rev-vdW-DF2 gives a neutral Mo interstitial in WMoTe4 (P-6m2) (24-atom cell, from the pure elements) a defect formation enthalpy ΔH_f of 2.88 eV.
Experimentally, unstrained VSe2 (C6, P-3m1) has a = 3.356, c = 6.15 Å. PBE+D3(BJ) predicts that VSe2 (P-3m1) (under +1.5% of biaxial strain in the (0001) plane) has an a-axis lattice constant of 3.342 Å and a lattice parameter c of 5.913 Å.
BLYP gives a neutral vacant Se site (VSe) (site 2 of 2) in a sheet of Hf3S4Se2 (relative to the pure elements, supercell of 27 atoms) (remark: doubtful: it includes the strain energy of another functional's geometry) a defect formation enthalpy ΔH_f of 2.87 eV.
Experiment gives RuO2 (P42/mnm) a work function of 4.8 eV. GGA-PBE predicts that the (001) surface plane of rutile ruthenium dioxide (film thickness 7.8 Å) has an E_vac − E_F of 4.41 eV.
DFT-LDA predicts that Ni2GaAl2 (P3m1) has an average volume per atom of 13.0 Å³/atom.
EAM (force field) gives Pd2NiCo (Pmm2) a Θ_D (elastic) of 309.7 K.
r²SCAN gives MoVTiHfO8 (P2) a magnetic moment per atom of 0.25 μB/atom.
PET-OMat-S (machine-learned potential) predicts that Hf3Si3N8 (R3) has an elastic constant C44 of 85.22 GPa, a ν_VRH of 0.292, a longitudinal wave velocity of the polycrystalline aggregate of 6.016 km s⁻¹, a transverse wave speed c_T in a polycrystalline solid of 3.262 km s⁻¹ and a Θ_D (elastic) of 475.3 K.
When bulk HfO2 (monoclinic, P21/c) is measured, the band gap is 5.7 eV. PW91 gives the (010) surface of monoclinic HfO2 (P21/c) (10.4 Å film) (remark: doubtful: the cell's symmetry or starting geometry may have kept it from a lower structure) a computed band gap E_g of 1.81 eV.
rev-vdW-DF2 predicts that a nanosheet of hexagonal graphite (carbon) (2L) has a cleavage energy E_cl of 0.39 J m-2.
revPBE predicts that a neutral vacant Sb site (VSb) (next to 3 Al and 1 Ga) in AlGa2AsSb2 (P3m1) (relative to the pure elements, supercell of 24 atoms) (remark: doubtful: it includes the strain energy of another functional's geometry) has a defect formation enthalpy ΔH_f of 2.63 eV.
GGA-PBEsol gives MgIn2TiN4 (P-6m2) an electron effective mass of 0.79 m_e.
r²SCAN gives a (111) thin film of scandium (thickness t ≈ 8 Å) a computed band gap E_g of 0.00 eV.
rSCAN predicts that substitutional Pd on the Au site (PdAu) in δ-SnAu (P63/mmc) (25% Pd-doped) has a density of states within about 0.4 eV of the Fermi energy of 0.339 states/eV per atom.
SCAN predicts that TiHfGe2Si2 (F222) has a density of states within about 0.4 eV of the Fermi energy of 0.314 states/eV per atom.
GGA-PBE gives the (010) surface of Lu2YN3 (Immm) (7.2 Å film) an E_vac − E_CBM of 2.92 eV.